First-principles data

N on O's site near the interface of SiO2 on Si(001), 1.3 Å deep in the a-SiO2 layer measured from interface 2, bonded to 2 Si | HSE06 hybrid DFT (remark: one site in one model; one charge is only metastable; includes a wider rearrangement of the stack; this method missed its lab check) | thermodynamic transition level ε(0/-1) relative to the valence band maximum of amorphous SiO2: 3.58 eV | E_c − E(0/-1), amorphous SiO2: 3.89 eV
Si on C's site near the interface of nitrided SiO2 on the polar faces of 4H-SiC, 3.1 Å into the 4H-SiC from interface 2, the C face, (000-1), of 4H-SiC against nitrided SiO2, at a site bonded to 4 Si | HSE06 hybrid DFT (remark: one site in one model; a metastable level; this method missed its lab check) | thermodynamic transition level ε(-1/-2) relative to the valence band maximum of amorphous SiO2: 4.74 eV | E_c − E(-1/-2), amorphous SiO2: 2.73 eV